Calculated properties

formula, symmetry, theory, "energy of mixing ΔE_mix (reference states: IrBiSe and IrBiS, both in space group P213) [meV/atom]"
Ir2Bi2SeS, P21, LDA, 10.29